Computed values

Compound; Space group; System; Functional; Remark; Result
reaction Rh(EtCp)(chd)* → Rh(cyclo[CH2CHCHCHCHCH])(EtCp)* + H* on Rh(211); -; chd: 1,3-cyclohexadiene; optB88-vdW//rev-vdW-DF2; "the same calculation in rev-vdW-DF2 missed its lab check; an adsorbate's ring lies on the surface, and has nearly left its metal; further bonds break past the saddle"; forward barrier Ea,fwd, referenced to the adsorbed reactant 0.63 eV
HfSSe (S/Hf/Se, bottom to top) atop monolayer ZrS2, AbC AcB stacking; -; stacking notation starts at the bottom, capitals mark anions, common in-plane lattice imposed on the layers; HSE06-D3(BJ) on r2SCAN+rVV10 geometries; not checked against measurements; dipole potential step (upper vacuum relative to lower vacuum) -15.1 mV
H-decorated N_Si near the interface of SiO2 on Si(001), interface model 2; -; d_int = 8.3 Å (in Si, from interface #1); r²SCAN; "one site in one model; not checked against measurements"; dissociation energy for release of a free H atom, defect charge q = +1 in both initial and final states 2.27 eV
wurtzite BeO; P63mc; Pt on Be's site; HSE06; -; "shortest Pt–O bond length, q = -1 2.07 angstrom; Pt off-site displacement, q = -1 0.09 angstrom; shortest Pt–O bond length, q = -2 1.99 angstrom; Pt off-site displacement, q = -2 0.46 angstrom; shortest Pt–Be bond length, q = -4 2.17 angstrom; Pt off-site displacement, q = -4 0.09 angstrom"
bare Re(0001); -; ordered monolayer of the thiol C8H18S (R-SH → RS* + ½ H2, R = octyl), 5.08 molecules per nm², 1 per cell; optB88-vdW on rev-vdW-DF2 geometries; "not checked against measurements; noisy by about 0.05 eV"; work function of the unfunctionalized surface 5.25 eV
4H-SiC; -; nearest-neighbor F_{i}–F_{C} pair, at the k site of C, total magnetic moment 0 μ_B for q = +2 and 1 μ_B for q = +1; DD-r2SCAN; such values missed their lab check; "classical (Franck-Condon) emission energy for radiative electron capture at charge +2 0.83 eV; optical ionization energy (vertical) for electron detrapping from charge +1 1.17 eV; vertical transition energy for radiative hole capture, initial charge state +1 2.33 eV; vertical excitation energy from the VBM to the defect level, initial charge state +2 2.67 eV"
WC; P-6m2; Br_{i}, Br pushes one C aside and takes its lattice position, Br2 atmosphere at 1 bar, barring compound formation; RPBE on rescaled r2SCAN geometries; "not checked against measurements; the small cell strains the interstitial, raising its energy"; "log₁₀ ceq (dissolved Br atoms per host atom, T = 100 °C) -152.6; log₁₀ ceq (dissolved Br atoms per host atom, T = 400 °C) -86.7; log₁₀ ceq (dissolved Br atoms per host atom, T = 800 °C) -56.1"
Hf; P6_3/mmc; Ti diffusion by exchange with a vacancy, substitutional on the Hf site, paired with V_Hf; RPBE on r2SCAN geometries; the same calculation in r2SCAN missed its lab check on differences between solutes; "intrinsic diffusion activation energy (equilibrium vacancies) 3.16 eV; activation energy of diffusion at a fixed vacancy concentration 0.91 eV"
amorphous SiO2 with 4.1 OH per nm²; -; "reaction O-H* + O-Al(acac)2* → (O)2Al(acac)* + Hacac (later ligand exchange; following O-H* + Al(acac)3 → O-Al(acac)2* + Hacac; the grafted Al is bonded to one O of the surface), 1.45 nm² cell"; rev-vdW-DF2//r2SCAN+rVV10; "not checked against measurements; may be largely strain; one patch of a glass that a learned potential made"; "energy of reaction including desorption of the gaseous product 1.68 eV; reaction energy to the adsorbed products, before desorption 1.01 eV; ΔE for desorption of the volatile product 0.67 eV"
aqueous [Mg(C6H5O2)(H2O)4]⁺; -; "octahedral, singlet, ligand bound by 1 phenolic O and 1 phenolic OH, protonated at coordinated phenolic O; ligand, in any protonation state: catecholate"; B3LYP-D4/C-PCM with no outer waters; -; "Mg–O(phenolic) bond length 1.999 angstrom; bond length from Mg to the ligand's phenolic OH 2.130 Å; minimum Mg–O(H2O) bond distance 2.080 angstrom; maximum Mg–O distance to coordinated water 2.118 angstrom"
aqueous oxidation of the Si-H bond of SiH(CH3)2-H (a cluster model of hydrogen-rich SiC or SiCO) by HO2⁻; -; concerted oxidation with 3 additional explicit waters, etchant concentration 1 mol L⁻¹; r2SCAN-D4/SMD//B3LYP-D4; this method missed its lab check; "ΔG‡(25 °C, largest rise from reactants or any earlier minimum) 49.3 kJ mol⁻¹; common logarithm of the transition-state theory (TST) rate per bond per second in 1 molar etchant at 25 °C 4.2"
NbAs; I4_1md; freestanding 2.95 nm thick membrane with (001) surface orientation, made, 20 atomic planes, different top and bottom terminations (top: Nb), ordered array of 8.3 N adatoms per nm² on the upper surface, at 300 K, current flow in the poorer-conducting in-plane ⟨100⟩ direction; PBEsol + non-self-consistent spin-orbit coupling on rescaled r2SCAN geometries; not checked against measurements; "Sharvin conductance per unit width with EF shifted by -0.2 eV 12.7 G₀/nm; Sharvin conductance per unit width with EF shifted by -0.1 eV 10.6 G₀/nm; Sharvin conductance per unit width with EF shifted by +0.1 eV 5.58 G₀/nm; Sharvin conductance per unit width with EF shifted by +0.2 eV 5.15 G₀/nm"
amorphous In-Ga-O with In:Ga = 3:1; -; "O atom (bonded to 3 In and 1 Ga; 2.39 Å from the defect) at an O vacancy (charge +2; the missing O was bonded to 2 In and 2 Ga; nearest metals Ga at 2.2 Å, Ga at 2.3 Å, In at 2.3 Å, In at 2.4 Å and Ga at 3.6 Å)"; LAK on r2SCAN geometries; "such values missed their lab check; a learned potential made the glass"; electric quadrupole coupling constant C_Q of the O-17 nucleus 3.98 MHz
SiN(CH2CH(CH3)(O))(CH3)2 adsorbed on Ni(111); -; -; rev-vdW-DF2; -; "d_min(O–Ni), adsorbate O to surface Ni 1.98 angstrom; d_min(Si–Ni), adsorbate Si to surface Ni 2.11 angstrom; d(C–C) in the adsorbate 1.53 angstrom; d(C–O) in the adsorbate 1.43 angstrom; maximum C-N bond length within the adsorbate 1.51 angstrom; d(N–Si) in the adsorbate 2.04 angstrom"
the reactant complex of the gas-phase ligand exchange Ta((CH3)3CN)(N(CH3)2)3 + BH3 → TaH((CH3)3CN)(N(CH3)2)2 + BH2N(CH3)2; -; singlet; r2SCAN-D4//ωB97X-D3(BJ); not checked against measurements; enthalpy at 298 K with respect to the infinitely separated reactants -179.3 kJ mol⁻¹
low-density amorphous InGaZnO4 (5.24 g/cm³); -; "O atom (bonded to 1 In and 2 Ga; 2.81 Å from the defect) at an O vacancy with one H 2.8 Å away (charge -1; as H on metal; the missing O was bonded to 2 Ga and 2 Zn; the metals nearest to the vacant site are Ga at 1.5 Å, Ga at 1.6 Å, Zn at 2.5 Å, Zn at 2.8 Å and Ga at 3.6 Å)"; r²SCAN; "not checked against measurements; a learned potential made the glass; metals trap two of the electrons, and in HSE06 such forms are almost never as stable as charge +1; without the cell's charged background, about 0.2 eV higher per unit of positive charge; with the core hole its sign may differ"; "initial-state O 1s core-level shift (CLS) from the mean O binding energy in the defect-free film 0.28 eV; initial-state contribution to the O 1s binding energy shift, referenced to the same atom with no defect present -0.19 eV"